Calculated properties

Formula & Symmetry & Theory & Result \\
\hline
monoclinic ordered Ge₀.₅Si₀.₅O₂ & P2/c & PET-OMAD-S (machine-learned potential) & atomic volume 8 Å^3/atom \\
Ba4CaTe5 & I4/mmm & BLYP & directional harmonic mean hole mass ⟨1/mh*⟩⁻¹ 0.421 m_0 \\
hexagonal MgScAu₂ & P6₃/mmc & PET-MAD-S 1.6 (machine-learned potential) & lowest zone-center optical phonon frequency (negative if imaginary) 41.69 cm-1 \\
tetragonal Mg₂NbPd₃ & P4/mmm & DFT-HSE06 & lowest zone-center optical phonon frequency (negative if imaginary) 82.90 cm-1 \\